At the r²SCAN+rVV10 level, (0001)-oriented wurtzite Al₀.₆₇Sc₀.₃₃N between shorted (110)-oriented molybdenum electrodes (8 cation planes thick, ordered alloy with zigzag chains of the rarer cation, bcc Mo strained to fit the film, abrupt single-domain model, with 1/3 N added for each outermost cation at its top interface) (remark: not checked against measurements; an electrode reconstructed; such voltages were far off in lab checks, mostly with the wrong sign) shows a built-in potential difference at zero D field (electron SBH, top minus bottom) of 0.14 V.

According to PBEsol, the band of the Si-S stretch of SH bonded to Si and Zn (one mode per cell) at the reacting site after the step S-H* + SiMe3(NMe2) → S-SiMe3* + HNMe2 on zincblende ZnS(110) surface with one H₂S adsorbed per surface Zn atom and 1/3 of the molecules dissociated to SH + H (computational cell 1.2 nm² in area) (remark: not checked against measurements; the product may have lower forms; rough, from few k-points) has an in-plane IR intensity per cell (x + y) of 0.4 km/mol.

According to r²SCAN, an In atom (bonded to 7 O; to 6 O without the defect; 2.75 Å from the defect) at interstitial H (charge -1; as a hydroxyl; nearest metals Ga at 2.6 Å, Ga at 2.6 Å, In at 2.6 Å, Ga at 2.6 Å and In at 2.7 Å) in amorphous InGaZnO_x (In/Ga/Zn molar ratio 3/2/1) (remark: such values missed their lab check, which had only other elements; a learned potential made the glass; it may ionize in a larger cell; metals trap two of the electrons, and in HSE06 such forms are almost never as stable as charge +1) has a ¹¹⁵In quadrupole coupling C_Q (eQV_zz/h) of -150 MHz and an asymmetry parameter η of the electric field gradient tensor of 0.80.

According to PBE0-D3(BJ)//ωB97X-D3(BJ), the gas-phase ligand exchange Nb(CH3)3Cl2 + Zn(C2H5)2 → Nb(C2H5)(CH3)2Cl2 + Zn(C2H5)(CH3) (remark: not checked against measurements; a lower saddle may exist) has an enthalpic barrier at 298 K from infinitely separated reactants along the singlet reaction path of 18.2 kJ/mol.